Computed values

tetragonal cesium lanthanum lead oxide CsLaPb2O6 [No. 123] by DFT (PBEsol) => computed band gap 0.0 eV